Calculated properties

Q: What does PBEsol on HSE06 geometries give for Ti on Al's site in wurtzite AlN (space group P63mc) (charge -1, spin 1, about C3v symmetry, nucleus: Al with 4 N at 1.85 to 1.92 Å, 2.93 Å from the atom with the most spin, mean of 3 alike) (remark: the sign means little, as η is near 1)?
A: The ²⁷Al nuclear quadrupole coupling constant (NQCC) is -1.38 MHz.

Task: estimate the r2SCAN on HSE06 geometries result for a Pb atom occupying an Al lattice site in α-Al2O3 (charge 0, spin 1/2, about C3 symmetry, nucleus: Al with 6 O at 1.82 to 1.99 Å, 2.95 Å from the atom with the most spin, mean of 3 alike).
Answer: ²⁷Al nuclear quadrupole coupling constant (NQCC) -2.92 MHz and atomic spin population (Voronoi partitioning) -0.002 electrons